formula & symmetry & measured & method & remark & formation energy from the elements [eV/atom] \\
\hline
AgGa2PSe2 & I-4m2 & - & PET-OMat-S (machine-learned potential) & - & -0.42 \\
CuAl2S3I & Cm, No. 8 & - & HSE06 hybrid DFT & - & -0.98 \\
MgZn3Se2Te2 & Cmmm, No. 65 & - & r2SCAN meta-GGA & - & -0.51 \\
CuAlSe2 & R3m & - & vdW-DF-cx & - & -0.48 \\
Hf3PbC2 & P63/mmc, No. 194 & - & PET-MAD-S 1.6 (machine-learned potential) & - & -0.90 \\
Ag12Ga3Au & Fmm2 & - & DFT (PBEsol) & - & -0.04 \\
GaBSi4As2 & I-4 & - & HSE06 hybrid DFT & doubtful: it includes the strain energy of another functional's geometry & 0.00 \\
BiAgSe2 & P-421m, No. 113 & BiAgSe2 (P-3m1): formation enthalpy = -94.1 kJ/mol (298 K, EMF) & DFT (PBEsol) & - & -0.22 \\
GaSc3N3As & P3m1, No. 156 & - & DFT (PBEsol) & - & -1.06 \\
Ta2VSiC4 & P3m1, No. 156 & - & HSE06 hybrid DFT & - & -0.02 \\
MoNbS4 & Pmma, No. 51 & - & PET-OMAD-S (machine-learned potential) & doubtful: it includes the strain energy of another functional's geometry & -1.06 \\
Ca2ZnS3 & P-3m1, No. 164 & - & HSE06 hybrid DFT & doubtful: it includes the strain energy of another functional's geometry & -1.69 \\
CaHfPb2O6 & P4mm, No. 99 & - & MACE-MPA-0 (machine-learned potential) & - & -2.23 \\
AcAgSeO6 & P312, No. 149 & - & LAK & - & -1.41 \\
PtZn2Ge & P63/mmc, No. 194 & - & vdW-DF-C09 & doubtful: it includes the strain energy of another functional's geometry & -0.25 \\
C3H9ClSi & P21/m, No. 11 & - & DFT-LDA & doubtful: it includes the strain energy of another functional's geometry & -0.45 \\